DFT results

## Co2Pt2Cu (Imm2), (110) surface, 8.5 Å film
PET-OMat-S (machine-learned potential) results
surface energy γ: 1.6 J/m2

## Ta2NbW13 (Amm2)
PBEsol results
mean atomic volume: 16 Å3/atom

## Na2TiO3, film with its surfaces parallel to the (001) planes, thickness t ≈ 8 Å
optB86b-vdW results
CBM depth below vacuum: 1.9 eV

## Sc2Co2Zn(100) slab (Immm, No. 71), 5.9 Å thin film
vdW-DF2 results
work function Φ: 3.7 eV